formula & symmetry & theory & density of states within about 0.4 eV of the Fermi level [states/eV per atom] \\
\hline
PtPdNi2Si2 & P4mm & vdW-DF2 & 0.250 \\